interstitial metal atom, Mg, in organosilicate low-k dielectric (SiCOH) with [CH3]/[Si] = 2/3, charge: +2, configurational average over supercells; DFT-r2SCAN (remark: the glass is a bond-switching model); Bader charge of Mg (at the start of migration): 1.78 e; net spin moment (at the start of migration): 0 μB; distance from Mg to its nearest atom (at the start of migration): 2.04 Å; strain energy of the glass (at the start of migration): 2.10 eV
isolated neutral H–Si diatomic system, pair energy minus the sum of the isolated-atom energies, lowest state found; scalar-relativistic r2SCAN (remark: not checked against measurements); interaction energy (1.2 Å apart): -1.790 eV
polar orthorhombic (Pca21) ZrO2 with In on 12.5% of the cation sites and Ta on 12.5% of the cation sites, stress-free, one quasi-random Zr24In4Ta4O64 cell, uniform polarization reversal through the tetragonal structure; r2SCAN+rVV10 (remark: not checked against measurements); switching barrier: 50.2 meV per formula unit; energy of the reversed state relative to the start, with the dopants left in place: 0.2 meV per formula unit; spontaneous polarization (half the charge switched along c): 52.7 μC/cm²
proton bound to O at the 180° domain wall on (100) in tetragonal PbTiO3, SrTiO$_{3}$-clamped a and b axes, net charge +1 on the defect, crystal coordinates (0, 0.5, 0.5) in the non-polar parent cell, defect density on the wall 1 per 65 Å², wall moving as a whole flat front; LDA on r2SCAN+rVV10 geometries (remark: not checked against measurements; uncorrected for its images' field, which can attract the wall; may not be converged with the cell's length); barrier for the wall to step through the defect (easier direction): 0.291 eV; barrier for the wall to step through the defect (harder direction): 0.448 eV; highest overall climb for the wall to pass the defect (easier direction): 0.532 eV; highest overall climb for the wall to pass the defect (harder direction): 0.562 eV
bilayer α-In$_{2}$Se$_{3}$ with oppositely polarized layers (tetrahedral sides outward) sliding from AbBcA BaCcB into AbBcA CbAaC registry, ε$_{xx}$ = ε$_{yy}$ = +4%, atomic planes listed from the bottom, A/B/C for anions and a/b/c for cations; DFT (LDA) (remark: the same calculation in r2SCAN+rVV10 missed its lab check; rough, as the gap is nearly or fully closed); width of a shear domain wall (Frenkel-Kontorova model): 2.62 nm
monoclinic HfO$_{2}$ (space group P2$_{1}$/c), molybdenum hopping between interstitial positions, path: the lowest for long-range travel along one line, charge +2; DFT-PBEsol (remark: a rival form or path lies close; the supercell may bias an open shell's anisotropy; not checked against measurements); lowest principal value of the saddle's elastic dipole less the ground state's orientation average (positive if it expands the crystal): -1.8 eV; middle principal value of the saddle's elastic dipole less the ground state's orientation average (positive if it expands the crystal): 10.5 eV; highest principal value of the saddle's elastic dipole less the ground state's orientation average (positive if it expands the crystal): 32.1 eV
gas-phase reaction GeH3(tBu) → GeH4 + Me2C=CH2; ωB97M-V//PBE0-D3(BJ) (remark: not checked against measurements); reaction enthalpy at 298 K: 89.3 kJ/mol; Gibbs energy of reaction at 298 K and 1 bar: 44 kJ/mol; Gibbs energy of reaction at 500 K and 1 bar: 13 kJ/mol; Gibbs energy of reaction at 700 K and 1 bar: -17 kJ/mol
amorphous phase of In-Ga-Zn-O with 1:3:2 cation stoichiometry, O atom (bonded to 1 In, 1 Ga and 1 Zn; 2.70 Å from the defect) at an O vacancy holding one H (charge +1; as H on metal; the missing O was bonded to 2 Ga and 1 Zn; nearest metals Ga at 2.0 Å, Ga at 2.0 Å, Zn at 2.9 Å, Ga at 3.2 Å and Ga at 3.3 Å); DFT-r2SCAN (remark: not checked against measurements; a learned potential made the glass; without the cell's charged background, about 0.2 eV higher per unit of positive charge; with the core hole its sign may differ); initial-state O 1s binding-energy shift (relative to its element's mean in the defect-free film): 0.18 eV; initial-state O 1s binding-energy shift (relative to the same atom without the defect): 0.23 eV
shorted metal-ferroelectric-metal structure of Pca2_1 Hf$_{0.5}$Zr$_{0.5}$O$_{2}$(001) with Pt(111) as top and bottom electrodes, single-domain ordered-alloy film of 8 cation layers, abrupt interfaces, fcc-Pt coherently strained to the film, cubic fluorite as the polarization reference; r2SCAN+rVV10 (remark: not checked against measurements); lower principal strain of the electrode to fit the film (positive if tensile): -5.7 %; higher principal strain of the electrode to fit the film (positive if tensile): 4.5 %
t-HfO$_{2}$:Ca (P42/nmc) with 3.12% Ca on the cation sublattice and 1.56% charge-compensating V_O on the O sublattice, lattice-matched to the polar phase's (111) plane under -1% biaxial strain, own minimum-energy orientation, cation disorder from a single Hf$_{31}$CaO$_{63}$ SQS; r2SCAN+rVV10 (remark: not checked against measurements; the tetragonal cell is distorted, and is tetragonal only on average); mean optical permittivity: 4.69
α-Ga2O3 (space group R-3c), C on Ga's site; DD-RSH-CAM + a hydrogenic model with r2SCAN's band mass (remark: the host's gap may be too wide; this method missed its lab check); transition level above valence band (+1/0): 5.89 eV; transition level below conduction band (+1/0): 0.02 eV
second intermediate minimum on the reaction profile for Si–N scission by OH⁻ in the water-solvated silicon nitride model cluster Si(OH)3-NHSi(OH)3, 3 further explicit waters, etchant at 1 mol/L, associative path; at this point: adduct; B3LYP-D4/C-PCM; Si-N distance (bond to the leaving group): 2.080 Å
isolated neutral Ar–Br diatomic system, pair energy minus the sum of the isolated-atom energies, lowest state found; scalar-relativistic LDA (remark: not checked against measurements); interaction energy (1.8 Å apart): 5.686 eV; interaction energy (2 Å apart): 2.472 eV; interaction energy (2.2 Å apart): 0.907 eV; interaction energy (2.4 Å apart): 0.200 eV; interaction energy (2.6 Å apart): -0.078 eV; interaction energy (2.8 Å apart): -0.159 eV
Mo((CH3)3CN)2(N(CH3)2)2 adsorbed on Mo(321) precovered with 5.4 Al per nm², in-plane cell area 1.67 nm²; optB88-vdW//rev-vdW-DF2 (remark: the same calculation in rev-vdW-DF2 missed its lab check on clean surfaces); adsorption energy (negative if bound): -3.03 eV
gas-phase dissociative ionization e⁻ + GeCl3(NHMe) → GeCl2(NHMe)⁺ + Cl + 2 e⁻; ωB97M-V//ωB97X-D3(BJ) (remark: not checked against measurements); thermochemical threshold energy at 0 K: 11.31 eV
hydroxylated alpha-Al$_{2}$O$_{3}$ (0001) surface with 15.3 bridging OH groups per square nanometre, reaction O-Hf(NEtMe)3* + H2O → O-Hf(NEtMe)2(OH)* + HNEtMe (co-reactant's ligand exchange; following O-H* + Hf(NEtMe)4 → O-Hf(NEtMe)3* + HNEtMe; the grafted Hf is bonded to one O and two OH of the surface), A = 1.37 nm² per surface cell; transition-state theory on ωB97M-V//r2SCAN+rVV10 (remark: r2SCAN+rVV10 missed its lab check on barriers); log10 of the rate constant of crossing the barrier in s⁻¹ (from the adsorbed state, 300 °C): 5.2; log10 of the rate constant of crossing the barrier in s⁻¹ (from the adsorbed state, 400 °C): 6.3